Calculated properties

According to PBEsol, Fe substituting for Mn in K6MnO4 (space group P63mc) (1 in 4) (remark: doubtful: the moment doesn't fit the electron count, so bands are partly filled on this k-mesh) has a net magnetic moment of the simulation cell (spin only) of 19.11 μ_B and a highest spin magnetic moment among all atomic sites of 3.575 μ_B.

According to r²SCAN+D4, a neutral Al vacancy (site 3 of 4) in kyanite (Al₂SiO₅) (space group P1̄, no. 2) (cell size N_atoms = 32) has a net magnetic moment of the simulation cell (spin only) of 3 μ_B and a highest spin magnetic moment among all atomic sites of 0.459 μ_B.

According to HSE06, a Pb atom occupying an In lattice site (next to 1 As and 3 P) in In₆SbAs₂P₃ (space group P31m, no. 157) (Pb doping level: 5.56%) (remark: doubtful) has a net magnetic moment of the simulation cell (spin only) of 1 μ_B.

At the PBE level, an As atom occupying a Se lattice site in NaCl-type magnesium selenide (sublattice concentration 1/27) shows a net magnetic moment of the simulation cell (spin only) of 1 μ_B and a highest spin magnetic moment among all atomic sites of 0.273 μ_B.

According to HSEsol, a Ga atom occupying a Zn lattice site (site 4 of 5) in MnZn₅O₆ (space group P3m1, no. 156) (Ga doping level: 20%) has a net magnetic moment of the simulation cell (spin only) of 5.136 μ_B and a highest spin magnetic moment among all atomic sites of 4.526 μ_B.

At the LDA level, a Ta atom occupying a Zr lattice site in ZrO₂ (zirconium oxide) (space group P4₂/nmc, no. 137) (Ta doping level: 25%) (remark: doubtful: the moment doesn't fit the electron count, so bands are partly filled on this k-mesh) shows a net magnetic moment of the simulation cell (spin only) of 0.767 μ_B and a highest spin magnetic moment among all atomic sites of 0.239 μ_B.

According to revTPSS, a N atom occupying an O lattice site (3-fold site) in Zr₂HfGeO₈ (space group I4̄, no. 82) (sublattice concentration 1/16) has a net magnetic moment of the simulation cell (spin only) of 1 μ_B and a highest spin magnetic moment among all atomic sites of 0.509 μ_B.

According to r2SCAN, a Fe atom occupying a Si lattice site in 2H-silicon carbide (sublattice concentration 1/18) (remark: doubtful) has a net magnetic moment of the simulation cell (spin only) of 4 μ_B.

At the r²SCAN+D3(BJ)-ATM level, a neutral W vacancy (site 1 of 2) in MoW₃S₈ (space group Imm2, no. 44) (cell size N_atoms = 24) shows a net magnetic moment of the simulation cell (spin only) of 1.968 μ_B and a highest spin magnetic moment among all atomic sites of 0.260 μ_B.

At the optB86b-vdW level, neutral Ga on the As site (next to 4 Ga) in InGaAsP (space group Pmm2, no. 25) (cell size N_atoms = 24) (remark: doubtful) shows a net magnetic moment of the simulation cell (spin only) of 0.343 μ_B and a highest spin magnetic moment among all atomic sites of 0.056 μ_B.

At the r²SCAN+rVV10 level, a F atom occupying an O lattice site (1-fold site) in Pb₂CuTeO₆ (space group I4/m, no. 87) (sublattice concentration 1/30) shows a net magnetic moment of the simulation cell (spin only) of 4 μ_B and a highest spin magnetic moment among all atomic sites of 0.654 μ_B.

At the LAK level, a F atom occupying an O lattice site (site 5 of 6) in HfTi₃O₈ (space group Amm2, no. 38) (F doping level: 12.5%) shows a net magnetic moment of the simulation cell (spin only) of 1 μ_B and a highest spin magnetic moment among all atomic sites of 0.450 μ_B.